Simulation summary

Q: What does r²SCAN give for Pd3Zn5 in Cmmm, orthorhombic?
A: The ħω_p is 6.19 eV, the √⟨v_F²⟩ is 7.71 ×10⁵ m/s, the interconnect figure of merit ρλ is 11.2 ×10⁻¹⁶ Ω m², the minimum plasma frequency is 5.30 eV, the max. plasma freq. is 7.01 eV and the ρλ product along the best axis is 10.1 ×10⁻¹⁶ Ω m².

Q: What does r²SCAN give for Cu4InGe in F-43m, cubic?
A: The ħω_p is 6.13 eV, the √⟨v_F²⟩ is 8.98 ×10⁵ m/s and the interconnect figure of merit ρλ is 12.5 ×10⁻¹⁶ Ω m².

Q: What does r²SCAN give for Mg3Zn2Ga2 in Immm?
A: The ħω_p is 6.98 eV, the √⟨v_F²⟩ is 11.1 ×10⁵ m/s, the interconnect figure of merit ρλ is 12.0 ×10⁻¹⁶ Ω m², the minimum plasma frequency is 4.97 eV, the max. plasma freq. is 8.94 eV and the ρλ product along the best axis is 8.54 ×10⁻¹⁶ Ω m².

Task: estimate the r2SCAN+rVV10 result for Ag2TeSe4 in Pbam, orthorhombic.
Answer: ħω_p 2.85 eV, √⟨v_F²⟩ 3.82 ×10⁵ m/s, interconnect figure of merit ρλ 26.3 ×10⁻¹⁶ Ω m², minimum plasma frequency 1.35 eV, max. plasma freq. 3.77 eV and ρλ product along the best axis 16.2 ×10⁻¹⁶ Ω m²

Q: What does r²SCAN give for W2Rh3Pt3 in Pm, monoclinic?
A: The ħω_p is 3.18 eV, the √⟨v_F²⟩ is 2.43 ×10⁵ m/s, the interconnect figure of merit ρλ is 14.5 ×10⁻¹⁶ Ω m², the minimum plasma frequency is 3.01 eV, the max. plasma freq. is 3.28 eV and the ρλ product along the best axis is 13.0 ×10⁻¹⁶ Ω m².

Task: estimate the r²SCAN result for Bi7Cu4S12 in C2/m, monoclinic.
Answer: ħω_p 1.77 eV, √⟨v_F²⟩ 4.47 ×10⁵ m/s, interconnect figure of merit ρλ 80.7 ×10⁻¹⁶ Ω m², minimum plasma frequency 0.60 eV, max. plasma freq. 2.69 eV and ρλ product along the best axis 41.0 ×10⁻¹⁶ Ω m²

Task: estimate the r²SCAN result for CaIrO3 (calcium iridate) in P6322, hexagonal.
Answer: ħω_p 2.72 eV, √⟨v_F²⟩ 2.99 ×10⁵ m/s, interconnect figure of merit ρλ 25.1 ×10⁻¹⁶ Ω m², minimum plasma frequency 0.57 eV, max. plasma freq. 4.64 eV and ρλ product along the best axis 9.33 ×10⁻¹⁶ Ω m²

Q: What does r2SCAN+rVV10 give for AuSb2 in Pnnm?
A: The ħω_p is 5.33 eV, the √⟨v_F²⟩ is 8.15 ×10⁵ m/s, the interconnect figure of merit ρλ is 15.0 ×10⁻¹⁶ Ω m², the minimum plasma frequency is 4.62 eV, the max. plasma freq. is 5.85 eV and the ρλ product along the best axis is 12.6 ×10⁻¹⁶ Ω m².

Q: What does r²SCAN give for Sr2Pd4PtSn3 in P-4m2, tetragonal?
A: The ħω_p is 4.86 eV, the √⟨v_F²⟩ is 6.26 ×10⁵ m/s, the interconnect figure of merit ρλ is 13.3 ×10⁻¹⁶ Ω m², the minimum plasma frequency is 3.53 eV, the max. plasma freq. is 5.40 eV and the ρλ product along the best axis is 11.0 ×10⁻¹⁶ Ω m².

Q: What does r²SCAN give for BaPdSi in P21/c, monoclinic?
A: The ħω_p is 2.19 eV, the √⟨v_F²⟩ is 3.53 ×10⁵ m/s, the interconnect figure of merit ρλ is 38.9 ×10⁻¹⁶ Ω m², the minimum plasma frequency is 1.67 eV, the max. plasma freq. is 2.60 eV and the ρλ product along the best axis is 30.1 ×10⁻¹⁶ Ω m².

Task: estimate the r²SCAN result for Ba2CaSbO6 in R-3, rhombohedral.
Answer: ħω_p 1.45 eV, √⟨v_F²⟩ 1.45 ×10⁵ m/s, interconnect figure of merit ρλ 36.6 ×10⁻¹⁶ Ω m², minimum plasma frequency 1.45 eV, max. plasma freq. 1.47 eV and ρλ product along the best axis 36.0 ×10⁻¹⁶ Ω m²

Q: What does r²SCAN give for La2Ru3B5 in C2?
A: The ħω_p is 1.99 eV, the √⟨v_F²⟩ is 2.03 ×10⁵ m/s, the interconnect figure of merit ρλ is 30.6 ×10⁻¹⁶ Ω m², the minimum plasma frequency is 1.24 eV, the max. plasma freq. is 2.66 eV and the ρλ product along the best axis is 21.2 ×10⁻¹⁶ Ω m².

Q: What does r²SCAN give for Ca8Pd2Bi in C2/m?
A: The ħω_p is 2.23 eV, the √⟨v_F²⟩ is 3.27 ×10⁵ m/s, the interconnect figure of merit ρλ is 35.3 ×10⁻¹⁶ Ω m², the minimum plasma frequency is 2.15 eV, the max. plasma freq. is 2.33 eV and the ρλ product along the best axis is 31.9 ×10⁻¹⁶ Ω m².

Q: What does r2SCAN+rVV10 give for Ti3Te4 in P63/m, hexagonal?
A: The ħω_p is 1.38 eV, the √⟨v_F²⟩ is 2.21 ×10⁵ m/s, the interconnect figure of merit ρλ is 65.2 ×10⁻¹⁶ Ω m², the minimum plasma frequency is 0.99 eV, the max. plasma freq. is 1.94 eV and the ρλ product along the best axis is 34.2 ×10⁻¹⁶ Ω m².

Q: What does r²SCAN give for MgIn in R-3m?
A: The ħω_p is 8.56 eV, the √⟨v_F²⟩ is 13.7 ×10⁵ m/s, the interconnect figure of merit ρλ is 9.51 ×10⁻¹⁶ Ω m², the minimum plasma frequency is 7.37 eV, the max. plasma freq. is 9.10 eV and the ρλ product along the best axis is 8.79 ×10⁻¹⁶ Ω m².

Q: What does r²SCAN give for Y2ScCu4Ge2Si2 in Immm, orthorhombic?
A: The ħω_p is 3.17 eV, the √⟨v_F²⟩ is 6.07 ×10⁵ m/s, the interconnect figure of merit ρλ is 31.5 ×10⁻¹⁶ Ω m², the minimum plasma frequency is 2.32 eV, the max. plasma freq. is 4.02 eV and the ρλ product along the best axis is 21.8 ×10⁻¹⁶ Ω m².

Task: estimate the r2SCAN+rVV10 result for InUI6 in C2/m.
Answer: ħω_p 0.79 eV, √⟨v_F²⟩ 1.91 ×10⁵ m/s, interconnect figure of merit ρλ 203 ×10⁻¹⁶ Ω m², minimum plasma frequency 0.19 eV, max. plasma freq. 1.06 eV and ρλ product along the best axis 119 ×10⁻¹⁶ Ω m²

Task: estimate the r²SCAN result for BaSrZn2Si2 in P-3m1.
Answer: ħω_p 2.01 eV, √⟨v_F²⟩ 4.31 ×10⁵ m/s, interconnect figure of merit ρλ 57.8 ×10⁻¹⁶ Ω m², minimum plasma frequency 1.02 eV, max. plasma freq. 2.35 eV and ρλ product along the best axis 44.1 ×10⁻¹⁶ Ω m²

Q: What does r²SCAN give for ZnIn8Bi2 in Immm, orthorhombic?
A: The ħω_p is 5.58 eV, the √⟨v_F²⟩ is 8.54 ×10⁵ m/s, the interconnect figure of merit ρλ is 14.3 ×10⁻¹⁶ Ω m², the minimum plasma frequency is 5.29 eV, the max. plasma freq. is 5.83 eV and the ρλ product along the best axis is 13.2 ×10⁻¹⁶ Ω m².

Task: estimate the r2SCAN+U result for LaCu3Mn4O12 in Im-3, cubic.
Answer: ħω_p 2.03 eV, √⟨v_F²⟩ 3.38 ×10⁵ m/s, interconnect figure of merit ρλ 42.8 ×10⁻¹⁶ Ω m² and current spin polarization 100 %

Q: What does r²SCAN give for Ca3IrIn3Ge2 in P-62m?
A: The ħω_p is 3.42 eV, the √⟨v_F²⟩ is 3.93 ×10⁵ m/s, the interconnect figure of merit ρλ is 19.8 ×10⁻¹⁶ Ω m², the minimum plasma frequency is 3.22 eV, the max. plasma freq. is 3.52 eV and the ρλ product along the best axis is 19.1 ×10⁻¹⁶ Ω m².

Task: estimate the r²SCAN result for Ti3ON3 in I-43m, cubic.
Answer: ħω_p 2.07 eV, √⟨v_F²⟩ 2.96 ×10⁵ m/s and interconnect figure of merit ρλ 35.7 ×10⁻¹⁶ Ω m²

Task: estimate the r²SCAN result for MoB3 (molybdenum triboride) in R-3m, rhombohedral.
Answer: ħω_p 2.97 eV, √⟨v_F²⟩ 5.30 ×10⁵ m/s, interconnect figure of merit ρλ 31.4 ×10⁻¹⁶ Ω m², minimum plasma frequency 2.95 eV, max. plasma freq. 3.01 eV and ρλ product along the best axis 30.5 ×10⁻¹⁶ Ω m²

Task: estimate the r²SCAN result for HfRhPt in P63/mmc.
Answer: ħω_p 3.79 eV, √⟨v_F²⟩ 3.98 ×10⁵ m/s, interconnect figure of merit ρλ 14.9 ×10⁻¹⁶ Ω m², minimum plasma frequency 3.64 eV, max. plasma freq. 4.06 eV and ρλ product along the best axis 11.0 ×10⁻¹⁶ Ω m²